DFT results

| Compound | System | Theory | Remark | Share of the VBM partial charge density in layer 6 from the bottom [%] | CBM at 0.56 of Γ→K vs. vacuum (top surface) [eV] | CBM weight on layer 1 from the bottom [%] | CBM weight on layer 2 from the bottom [%] | CBM weight on layer 3 from the bottom [%] | CBM weight on layer 4 from the bottom [%] |
|---|---|---|---|---|---|---|---|---|---|
| 6-layer WSe2 slab in AbA CaC AbA BcB AbA BcB registry | sites lettered from the bottom, anions in capitals | rev-vdW-DF2 with spin-orbit coupling | not checked against measurements | 5 | -4.189 | 12 | 35 | 28 | 14 |